Computed values

At the r2SCAN meta-GGA level, Ga2O3 (Pbcn, no. 60) (-0.5% biaxial strain parallel to (010)) shows a lowest optical phonon at the zone centre (negative if imaginary) of 139.5 cm⁻¹.